Relaxed structures from a DFT study of Ga on Al's site next to Zn on Al's site in AlN (P63mc)

They can include metastable forms, forms that only their symmetry keeps from distorting, and reference structures, such as a clean host or a free molecule. Many lattices were held, and may come from another functional. Learned potentials proposed many of the starting structures, and made any amorphous part.

A supercell with the defect (78 Al, 1 Ga, 80 N and 1 Zn atoms, charge -1), relaxed in r2SCAN:
160
Lattice="-12.4285 0 0 6.2142 -5.3817 9.9579 -1.5536 13.4542 0" pbc="T T T"
Al -12.434 1.799 0.004
Al -9.321 1.8 0.008
Al -3.102 1.792 0.008
Al -10.876 4.485 0.003
Al -1.554 4.488 0.004
Al -12.428 7.179 0.005
Al -9.321 7.175 0.002
Al -6.213 7.179 0.002
Al -3.11 7.178 0.006
Al -10.875 9.859 0.003
Al -7.767 9.867 0.001
Al -4.657 9.869 0.002
Al -1.558 9.852 0.014
Ga -12.429 12.557 0.026
Al -9.316 12.551 0.008
Al -6.211 12.552 0.008
Al -3.12 12.559 0.015
N -7.753 -0.903 1.904
N -4.676 -0.901 1.904
N -10.779 -0.841 1.932
N -1.654 -0.838 1.865
N -9.313 1.81 1.905
N -6.216 1.792 1.897
N -3.115 1.811 1.905
N 0 1.798 1.903
N -10.873 4.483 1.902
N -7.764 4.489 1.896
N -4.667 4.484 1.897
N -1.553 4.487 1.902
N -9.32 7.174 1.901
N -6.216 7.177 1.901
N -3.119 7.158 1.903
N 0.012 7.159 1.902
N -1.553 9.747 1.864
N -10.873 9.863 1.902
N -7.768 9.862 1.902
N -4.662 9.865 1.901
Al -10.869 0.903 2.504
Al -7.771 0.892 2.486
Al -4.659 0.894 2.485
Al -1.56 0.892 2.491
Al -9.316 3.592 2.488
Al -6.216 3.584 2.483
Al -3.11 3.594 2.488
Al -0.001 3.586 2.491
Al -10.872 6.274 2.491
Al -7.766 6.28 2.487
Al -4.666 6.274 2.488
Al -1.553 6.283 2.487
Al -9.325 8.97 2.49
Al -6.21 8.972 2.49
Al -3.099 8.965 2.488
Al -0.008 8.966 2.49
Al -10.869 11.661 2.504
Al -7.767 11.658 2.494
Al -4.658 11.669 2.49
Zn -1.566 11.652 2.528
N -9.314 -1.796 4.406
N -6.214 -1.794 4.394
N -3.11 -1.792 4.396
N -7.767 0.896 4.389
N -4.661 0.897 4.389
N -1.555 0.901 4.398
N 1.556 0.905 4.406
N -9.319 3.59 4.389
N -6.215 3.586 4.384
N -3.107 3.591 4.388
N -0.001 3.588 4.392
N -7.767 6.279 4.386
N -4.664 6.276 4.389
N -1.553 6.278 4.388
N 1.555 6.276 4.39
N -9.322 8.969 4.389
N -6.214 8.97 4.39
N -3.108 8.965 4.393
N 0.002 8.965 4.396
N -0.002 -1.796 4.556
Al -7.768 -0.898 4.984
Al -4.659 -0.898 4.98
Al -1.551 -0.898 4.996
Al 1.551 -0.899 4.993
Al -9.32 1.794 4.981
Al -6.215 1.792 4.975
Al -3.106 1.794 4.977
Al -0.001 1.79 4.984
Al -7.767 4.485 4.975
Al -4.662 4.483 4.973
Al -1.554 4.485 4.978
Al 1.554 4.483 4.977
Al -9.322 7.176 4.976
Al -6.214 7.177 4.978
Al -3.107 7.177 4.975
Al 0 7.177 4.978
Al -7.769 9.867 4.976
Al -4.654 9.87 4.976
Al -1.554 9.867 4.996
Al 1.549 9.866 4.983
N -6.217 -3.585 6.87
N -3.103 -3.587 6.876
N 0 -3.61 6.906
N 3.106 -3.59 6.883
N -7.764 -0.895 6.884
N -4.663 -0.897 6.881
N -1.569 -0.886 6.905
N 1.57 -0.888 6.904
N -6.214 1.792 6.875
N -3.11 1.797 6.88
N -0.001 1.795 6.886
N 3.111 1.795 6.879
N -7.767 4.482 6.869
N -4.661 4.48 6.867
N -1.554 4.484 6.878
N 1.553 4.482 6.873
N -9.323 7.176 6.87
N -6.215 7.175 6.875
N -3.106 7.172 6.872
N 0.001 7.171 6.877
Al 0 -1.796 7.442
Al -6.214 -1.794 7.471
Al -3.11 -1.794 7.475
Al 3.111 -1.794 7.476
Al -7.767 0.899 7.472
Al -4.661 0.897 7.469
Al -1.556 0.901 7.475
Al 1.557 0.9 7.474
Al -6.214 3.588 7.464
Al -3.109 3.589 7.469
Al 0.001 3.589 7.47
Al 3.108 3.588 7.467
Al -7.771 6.276 7.466
Al -4.658 6.274 7.457
Al -1.553 6.279 7.469
Al 1.554 6.276 7.466
Al -6.214 8.975 7.458
Al -3.11 8.963 7.475
Al 0.002 8.963 7.478
Al 3.108 8.969 7.467
N -4.662 -4.43 9.341
N -4.615 6.249 9.339
N -7.81 6.253 9.348
N -1.559 -4.49 9.376
N 1.558 -4.489 9.377
N 4.663 -4.478 9.358
N -6.217 -1.786 9.371
N -3.107 -1.789 9.374
N 0 -1.796 9.36
N 3.11 -1.794 9.375
N -4.66 0.897 9.368
N -1.552 0.902 9.375
N 1.552 0.899 9.373
N 4.66 0.9 9.371
N -6.208 3.584 9.355
N -3.103 3.583 9.368
N 0 3.589 9.369
N 3.098 3.581 9.356
N -1.549 6.277 9.367
N 1.545 6.274 9.355
Al 0 -3.59 9.953
Al -1.55 -0.897 9.951
Al 1.551 -0.899 9.951
